formula & system & functional & remark & transition-state energy (relative to the separated reactants) [eV] & shift of the transition-state energy by the inhibitor (inhibited less uninhibited surface, each at its best site) [eV] \\
\hline
Ru(0001) surface covered by disordered RuO2 with 3.8 OH/nm² (Ru native-oxide model) & reaction Ru(EtCp)2 → C14H17Ru* + H* (by C-H scission; Ru(EtCp)2 = bis(ethylcyclopentadienyl)ruthenium) at a full inhibitor layer of butylphosphonic acid (bound by BuPO3H2 + OH* → PC4H10O3* + H2O; 3.8 per nm²), less one molecule per cell,, 1.57 nm² cell & r2SCAN+rVV10 & not checked against measurements; a higher saddle may lie on the way; an unconfirmed saddle; its electronic state is in doubt; one patch of a glass that a learned potential made; the reference layer relaxed to a lower form & 1.16 & 1.59 \\